{"compound": "tetragonal MgIr2Ga", "space_group": "P4/mmm, tetragonal", "system": "+0.75% equibiaxial strain in (100)", "method": "SCAN+rVV10", "near-Fermi-level density of states (DOS, window half-width ≈ 0.2 eV) [states/eV per atom]": 0.274, "mean Fermi velocity ⟨vF⟩ [10⁵ m/s]": 8.953, "E(ε) − E(0) [meV atom⁻¹]": 1.869, "average in-plane stress (tensile positive) [GPa]": 3.029}
{"compound": "tetragonal Mg4RhZn", "space_group": "P4/mmm, tetragonal", "method": "DFT (r2SCAN)", "near-Fermi-level density of states (DOS, window half-width ≈ 0.2 eV) [states/eV per atom]": 0.301, "in-plane Drude plasma frequency [eV]": 5.766, "direction-averaged resistivity scaling figure of merit (ρ0λ) [10⁻¹⁶ Ω m²]": 15.24, "basal-plane ρλ [10⁻¹⁶ Ω m²]": 15.87, "ρ0 × λ (∥ c) [10⁻¹⁶ Ω m²]": 14.12}
{"compound": "rhombohedral Ti2InN", "space_group": "R3m, rhombohedral", "method": "DFT (r2SCAN)", "near-Fermi-level density of states (DOS, window half-width ≈ 0.2 eV) [states/eV per atom]": 0.554, "mean Fermi velocity ⟨vF⟩ [10⁵ m/s]": 2.866, "Drude ħω_p (rms average over x, y and z) [eV]": 3.380, "in-plane Drude plasma frequency [eV]": 3.736, "Drude plasma frequency for light polarized along c [eV]": 2.523, "direction-averaged resistivity scaling figure of merit (ρ0λ) [10⁻¹⁶ Ω m²]": 16.19}
{"compound": "InAuO2", "space_group": "P63/mmc", "method": "rev-vdW-DF2", "near-Fermi-level density of states (DOS, window half-width ≈ 0.2 eV) [states/eV per atom]": 0.185}